| Crystal | Space group | System | Method | Remark | Result |
|---|---|---|---|---|---|
| Sr4BiI5 | C2/m | Bi self-interstitial (Bi(i)) | r2SCAN+rVV10 with HSE06 band edges | further charges may be stable | ZPL (h⁺ capture at q = 0) 1.15 eV; lattice reorganization energy λ (h⁺ capture, initial q = 0) 0.36 eV; mean phonon energy Eph for capture of a hole by the 0 charge state 12 meV; classical hole capture barrier from the configuration coordinate diagram (initial charge 0) 0.43 eV; luminescence band maximum for radiative capture of a hole by the defect with charge 0 0.79 eV; full width at half maximum of the emission band at 300 K for hole capture at charge 0 0.33 eV |
| SbAsS3 | Pnma | (102) slab, terminated by half a layer of S, with Sb beneath | r2SCAN+rVV10 | - | calculated surface gap 1.14 eV |
| zinc-blende silicon carbide | - | carbon–silicon divacancy (V(C)–V(Si)) | HSE06 | - | charge-state transition level (0/+) referenced to the VBM 1.13 eV; charge-state transition level (0/+) under the CBM 1.10 eV; charge-state transition level (-/0) referenced to the VBM 2.11 eV; charge-state transition level (-/0) under the CBM 0.12 eV |
| Ca4Ni3C5 | C2/m | (010) surface, ending in Ca4Ni3C5 over Ca4Ni3C5 | r2SCAN | - | electron work function 3.4 eV |